Computed values

compound  symmetry  case  functional  remark  surface energy [J/m2]
Ta₂ZrHfSi₂(100) surface  I4mm, No. 107  5.7 Å film  PET-OMat-S (machine-learned potential)  -  2.3
In₂Hf(001) surface  I4₁/amd, No. 141  13.4 Å film  SevenNet-l3i5 (machine-learned potential)  -  1.1
GaMnNi₂(100) surface  I4/mmm, No. 139  7.5 Å film  PET-OMat-S (machine-learned potential)  -  1.8
Ti4SnBiN2  P-6m2  (11-20) surface, 8.0 Å film  DFT (r2SCAN)  -  1.3
Ge₃C(11-20) surface  R-3m, No. 166  9.1 Å film  DFT (LDA)  doubtful: it includes the strain energy of another functional's geometry  0.9
LaTaN2O  Pmc21  (010) surface, 11.3 Å film  optB88-vdW  doubtful: it includes the strain energy of another functional's geometry  1.9
Cu₂AgPt(110) surface  P4/mmm, No. 123  5.9 Å film  rev-vdW-DF2  doubtful: it includes the strain energy of another functional's geometry  1.7
GaRhFeZr(110) surface  F-43m, No. 216  8.6 Å film  DFT (r2SCAN)  -  1.7
Co₂Sb₃(11-20) surface  R-3c, No. 167  9.6 Å film  DFT (r2SCAN)  -  1.0
Ga₂Ni₄Y₂Sr(001) surface  C2/m, No. 12  7.8 Å film  vdW-DF2  doubtful: it includes the strain energy of another functional's geometry  1.1
Zn₂Pt₃Ti₂(10-11) surface  R-3m, No. 166  11.2 Å film  OFR2  doubtful: it includes the strain energy of another functional's geometry  1.9
ThAu2Si2  I4/mmm  (100) surface, 4.3 Å film  MS0  doubtful: it includes the strain energy of another functional's geometry  1.2
Nb3Ru  Immm  (010) surface, 9.0 Å film  optPBE-vdW  doubtful: it includes the strain energy of another functional's geometry  2.4
TlAg₂AsS₄(010) surface  I222, No. 23  6.8 Å film  SCAN+rVV10  doubtful: it includes the strain energy of another functional's geometry  0.3
Co₃ZrSc₂(110) surface  P4/mmm, No. 123  8.8 Å film  hybrid DFT (HSE06)  doubtful: it includes the strain energy of another functional's geometry  1.9
SrAg2GaGe  I4mm  (100) surface, 4.5 Å film  MACE-MPA-0 (machine-learned potential)  -  0.7
Pd₂SrBaP₂(11-20) surface  P-3m1, No. 164  8.3 Å film  hybrid DFT (HSE06)  doubtful: it includes the strain energy of another functional's geometry  0.9
CuGe₃As₄(110) surface  Pmn2₁, No. 31  10.4 Å film  SCAN+rVV10  doubtful: it includes the strain energy of another functional's geometry  0.6
In₂Sc₃Te₆(110) surface  C2/m, No. 12  17.8 Å film  DFT-PBEsol  -  0.4
SrSbO₂Cl(100) surface  Cmcm, No. 63  5.6 Å film  vdW-DF2  doubtful: it includes the strain energy of another functional's geometry  0.8
Au₂Sb(0001) surface  P6₃/mmc, No. 194  4.3 Å film  r2SCAN+SOC  -  1.2
Bi₂La₃Se(10-10) surface  P-3m1, No. 164  3.9 Å film  HSE03  doubtful: it includes the strain energy of another functional's geometry  1.1
Ti5WZn2  I4/mmm  (100) surface, 11.3 Å film  r2SCAN+SOC  doubtful: it includes the strain energy of another functional's geometry  2.1
Sn₆Fe₄Y(001) surface  I-42m, No. 121  4.7 Å film  MACE-MPA-0 (machine-learned potential)  -  0.9
Ni₈PtV₂(001) surface  C2/m, No. 12  10.8 Å film  DFT (r2SCAN)  doubtful: it includes the strain energy of another functional's geometry  2.8
BiSc₃Te₂(001) surface  Immm, No. 71  12.4 Å film  vdW-DF3-opt2  -  0.9
CuKH₂(110) surface  C2/m, No. 12  16.6 Å film  DFT (LDA)  doubtful: it includes the strain energy of another functional's geometry  0.7
Mn2GaGe  I4mm  (110) surface, 7.7 Å film  MACE-MPA-0 (machine-learned potential)  -  1.3
In₃ZrHf₃(0001) surface  P6₃/m, No. 176  12.5 Å film  optB88-vdW  doubtful: it includes the strain energy of another functional's geometry  1.4
In₃Pd₂Sr₂(001) surface  C2/m, No. 12  7.0 Å film  r2SCAN+D3(BJ)-ATM  -  1.1
Li2ZnSi  P63/mmc  (0001) surface, 12.2 Å film  DFT (LDA)  doubtful: it includes the strain energy of another functional's geometry  0.5
Cr₂Zr₂HfN₅(001) surface  C2/m, No. 12  9.8 Å film  PET-OMat-S (machine-learned potential)  -  1.2